First-principles data

Formula; System; Method; Remark; ¹⁷O quadrupolar coupling constant C_Q [MHz]; EFG tensor asymmetry
non-crystalline InGaZnO4; "O atom (bonded to 2 In and 1 Ga; 3.44 Å from the defect) at an O vacancy (charge +2; the missing O was bonded to 2 Ga and 1 Zn; nearest metals Ga at 1.6 Å, Zn at 1.9 Å, Zn at 2.5 Å, Ga at 2.8 Å and Zn at 3.1 Å)"; DFT-r2SCAN; "such values missed their lab check; a learned potential made the glass; includes a lasting rearrangement of the glass; the sign means little, as η is near 1"; 3.74; 0.94